formula, space group, system, functional, remark, calculated bandgap energy [eV], experimental value
Li9BiSb2, Immm, "+1.5% biaxial strain in the (001) plane, other dimensions held", DD-r2SCANH, "doubtful: the step to a band edge, which was taken from another method's bands, may not hold here", 1.34, -
TaNiPt, C2/m, at p = 1.5 GPa, r2SCAN, -, 0.00, -
TaN, P-62m, -, rev-vdW-DF2, -, 0.00, "band gap 0 eV (ε, hexagonal, a metal, no gap)"
PdPt₂SbTe, P2₁/m, constrained to the PdPt₂AsTe lattice, HSE06, -, 0.00, -
CoPtNi₆, P6̄m2, -, r2SCAN+rVV10, -, 0.00, -
Ag₂CrO₂, P3̄m1, uud state, HSE06, -, 0.00, -
TaNb₂Mo₈, C2/m, under biaxial strain of +1% in the (001) plane, HISS+SOC, -, 0.00, -
CaWSe4, P2/c, -, HSE06, -, 0.59, -